DFT results

Formula  Space group  System  Theory  Remark  Mean electron mass [m_e]
delafossite CuRhO2  R-3m  -0.8% uniaxial strain along [1-100]  DFT (r2SCAN)  doubtful  0.55
InGaAl2Sb4  P-4m2  -  DFT (r2SCAN)  -  0.13
SrAl₂HfO₆  No. 44  -  DFT-LDA  -  1.16
Ga₃P₂As  No. 9  -1% biaxial strain in the (001) plane  GLLB-SC  doubtful  0.28
2H-AlN  -  +1.2% shear strain between [0001] and [11-20]  GLLB-SC  -  0.32
ordered Zr₀.₂₅Ti₀.₇₅O₂  No. 115  -  DFT (PBE)  -  0.69
InScO3  P63/mmc  +1.5% biaxial strain in the (0001) plane  DFT (PBEsol)  -  0.29
InGa₃Al₂N₆  No. 156  -2.4% biaxial strain in the (0001) plane  DFT (PBE)  -  0.21
B3NP2  P3m1  +0.75% uniaxial strain along [11-20]  DFT (PBEsol)  -  0.41
InScN2  P3m1  -2% uniaxial strain along [1-100]  rev-vdW-DF2  -  0.20
ordered Na₀.₅Li₀.₅NbO₃  No. 146  +2% biaxial strain in the (0001) plane, other dimensions held  DFT (r2SCAN)  -  1.12
ordered Ga₀.₇₅Al₀.₂₅P  No. 38  at 4.5 GPa  DFT (PBEsol)  doubtful  0.41
ordered Hf₀.₂₅Ti₀.₇₅O₂  No. 10  -0.5% biaxial strain in the (001) plane  DFT (PBE)  doubtful  0.91
ordered CaZr₀.₅Ti₀.₅O₃  No. 38  -  DFT (PBEsol)  -  0.78
ordered ZnSi₀.₂₅Ge₀.₇₅N₂  No. 1  +2.4% uniaxial strain along [010], other dimensions held  DFT (r2SCAN)  -  0.23
ScB₇N₈  No. 38  -  rev-vdW-DF2  -  1.33